Computed values

gaseous Pt(PF3)4, p = 10 Pa, p(N2) = 100 Pa by unimolecular rate theory on r2SCAN-D4//PBE0-D3(BJ) (remark: the same calculation in ωB97M-V missed its lab check on main-group rates) => log10 of the upper-bound overall first-order rate of one-step unimolecular decomposition in s⁻¹ at 100 °C 2.6